Crystal; Symmetry; Case; Theory; Remark; Result
alpha-quartz SiO2; P3221; C on O's site, charge -1, spin 1/2, about C1 symmetry, nucleus: O with 2 Si at 1.60 to 1.62 Å, 3.49 Å from the atom with the most spin; r2SCAN on HSE06 geometries; -; "electric quadrupole interaction constant eQV_zz/h of O-17 -5.33 MHz; integrated spin magnetization in the atom's Voronoi volume 0.010 electrons"
Si (silicon); -; interstitial Pd atom, most stable configuration of each charge state; DD-r2SCAN; -; elastic dipole P at charge 0, with P_ij = P δ_ij (positive for expansion of the host) 4.8 eV
diffusion of the Al self-interstitial along the coincidence interface of Al3Sc(111) with O-terminated α-quartz SiO2(0001); -; 3:4 supercell match, relative rotation 30°, with the strain (1.7% and 1.7%) applied to SiO₂; GGA-PBEsol; "the same calculation in r2SCAN missed its lab check; an idealized interface; a lower structure may exist"; "diffusion barrier along [10-1] 1.31 eV; diffusion barrier along [-12-1] 1.31 eV; migration barrier along the easiest direction, referenced to bulk 1.27 eV; migration barrier in the easiest direction minus the bulk's, plus the segregation energy -1.59 eV"
the reaction CH2CHCHCH2O* + O* → CH2CHCHCHO* + OH* on Ru(0001); -; -; r2SCAN+rVV10//rev-vdW-DF2; the same calculation in rev-vdW-DF2 missed its lab check; E_TS − E_IS, with the reactants adsorbed separately as the initial state 1.76 eV
TaN (tantalum nitride); P-6m2, no. 187; Ag hopping between interstitial positions; RPBE on r2SCAN geometries; "not checked against measurements; a lower, disordered structure isn't counted"; "E_m in the (001) plane 1.69 eV; upper bound on the barrier to 3D long-range migration, E_m 3.99 eV; highest saddle-point energy along the Ag diffusion path relative to bulk Ag 15.33 eV; ΔE (true interstitial − most stable form, on a host atom's site) 0.59 eV; diffusion barrier between interstitial sites, excluding paths that rest on a host atom's site 2.37 eV"
amorphous indium gallium zinc oxide with an atomic ratio of In:Ga:Zn = 2:1:2; -; O atom (bonded to 1 In and 2 Zn at 1.82 to 2.09 Å), melt-quench model no. 2, without defects; HSE06 on r2SCAN geometries; "such values missed their lab check; a learned potential made the glass"; ¹⁷O QCC (C_Q) 5.44 MHz
hydroxylated m-HfO₂(-111) slab with 2.3 singly coordinated and 2.3 bridge-bonded OH groups per nm² of surface; -; "N atom (in C3H9HfNO; bonded to 2 C and Hf) of the adsorbed product of the step (O)2Hf(NEtMe)2* + H2O → (O)2Hf(NEtMe)(OH)* + HNEtMe (earlier: Hf(NEtMe)4 binds at O-H and loses NEtMe as HNEtMe, then the grafted group loses NEtMe as HNEtMe to another O-H), 0.76 nm⁻² coverage"; r2SCAN ΔSCF on r2SCAN+rVV10 geometries; "not checked against measurements; the product may have lower forms"; "ΔBE(N 1s) relative to N bonded to 2 C and 1 Hf in Hf(NEtMe)4(g) -0.08 eV; initial-state N 1s CLS (ref. N bound to 2 C and Hf in TEMAH gas) 0.62 eV; screening contribution to the N 1s binding energy shift with respect to N bound to 2 C and Hf in gaseous TEMAH -0.70 eV"
pristine W(110); -; "reaction HfCp(NMe2)3 → C11H22HfN3* + H* (by C-H scission; HfCp(NMe2)3 = (cyclopentadienyl)tris(dimethylamido)hafnium) at a full inhibitor layer of pyrrole (bound by pyrrole → C4H4N* + ½ H2; 4.7 per nm²), supercell area of 1.48 nm²"; optB88-vdW//r2SCAN+rVV10; not checked against measurements; "transition-state energy relative to the separated reactants 0.72 eV; surface reaction barrier starting from the adsorbed state 1.98 eV; TS energy on the inhibited surface relative to that on the uninhibited surface, each at its best site 3.24 eV"
non-polar orthorhombic (Pbcn) HfO2 with Ce on 6.25% of the cation sites; -; clamped to the polar phase's (001) plane at -2% biaxial strain, in its own lowest orientation, one quasi-random Hf30Ce2O64 cell; HSE06 on r2SCAN+rVV10 geometries; not checked against measurements; energy relative to the polar o-phase (Pca2_1) film -41.5 meV per formula unit
NH₂/NH-terminated β-Si₃N₄(0001) (6.0 NH₂ nm⁻², 6.0 NH nm⁻²); -; reaction N-H* + SiMe3Cl → N-SiMe3* + HCl (first ligand exchange), surface supercell of 1.50 nm²; r2SCAN+rVV10; not checked against measurements; "energy of adsorption before reaction, with negative values for bound states -0.44 eV; E_rxn (separated products vs. separated reactants) 0.34 eV; reaction energy from separated reactants to adsorbed products, before desorption 0.20 eV; energy needed to release the adsorbed product into the gas phase 0.13 eV"
RhAl (rhodium aluminide); Pm-3m, no. 221; random distribution of Rh on the Al sublattice, 2.8 defects per 100 lattice sites, i.e. 6% of the Al sublattice; GGA-PBEsol; -; DOS at E_F 0.30 states/(eV atom)
amorphous In-Zn mixed oxide with a molar In-to-Zn ratio of 1:1; -; "O atom (bonded to 4 In; 3.59 Å from the defect) at interstitial H (charge -1; as H on metal; nearest metals Zn at 1.7 Å, In at 1.8 Å, Zn at 2.7 Å, Zn at 2.8 Å and Zn at 2.8 Å)"; LAK on r2SCAN geometries; "such values missed their lab check; a learned potential made the glass; usually not the lowest form at this charge"; ¹⁷O QCC (C_Q) 2.49 MHz
bilayer of α-In2Se3-type Ga2S3 (fourfold side up) on α-In2Se3-type Ga2S3 (fourfold side down) in AbBcA AbCcA stacking; -; stacking written from the bottom layer up, anion sites capitalized; HSE06-D3(BJ) on r2SCAN+rVV10 geometries; "not checked against measurements; sensitive to the layer spacing, which this method didn't relax"; energy relative to AbBcA BcAaB stacking 105.93 meV per unit cell
bare Cu(111) surface; -; "surface Cu atom (bonded to 9 Cu, and to Ga of the adsorbate; level with the adsorbate-free surface's top heavy atom; one of 3 alike) beside reacted GaCl3 (split into ClGa (on Cu) and 2 × Cl (on Cu)), 1.14 nm⁻² coverage"; r2SCAN on r2SCAN+rVV10 geometries; other products may be lower; "Bader charge on Cu in the ground state -0.09 e; final-state Bader charge of Cu, including the core-hole charge 0.41 e; range (max − min) of Cu 2p3/2 shifts over like atoms in the initial-state approximation 0.14 eV"
CuAl₂ (copper dialuminide); I4/mcm, no. 140; freestanding 3.96-nm-thick (110)-oriented thin film, 37-layer slab, Al-terminated on both sides, outermost Al–Al interlayer spacing 1.35 Å before relaxation, transport along [001] at 300 K, projected onto atomic spheres; r²SCAN; -; "ballistic conductance projected onto layer 1 from the top (Al), normalised to the total 2.5 %; ballistic conductance projected onto layer 2 from the top (Al), normalised to the total 1.1 %; ballistic conductance projected onto layer 3 from the top (Cu), normalised to the total 6.1 %; ballistic conductance projected onto layer 4 from the top (Al), normalised to the total 1.1 %; ballistic conductance projected onto layer 5 from the top (Al), normalised to the total 2.3 %; ballistic conductance projected onto layer 6 from the top (Al), normalised to the total 1.2 %"
dissociation of Ir(hfac)(CO)₂* into Ir(CO)₂* and hfac* on Ir(211); -; hfac: hexafluoroacetylacetonate; harmonic transition-state theory on optB88-vdW//rev-vdW-DF2; the same calculation in rev-vdW-DF2 missed its lab check on barriers; "base-10 logarithm of the forward reaction rate constant in s⁻¹ at 200 °C 10.3; base-10 logarithm of the forward reaction rate constant in s⁻¹ at 300 °C 10.8; base-10 logarithm of the forward reaction rate constant in s⁻¹ at 400 °C 11.1; log10 of the reverse rate constant in s⁻¹ at 300 °C, per site at unit coverages 4.3; log10 of the reactive sticking coefficient at 300 °C 0.0"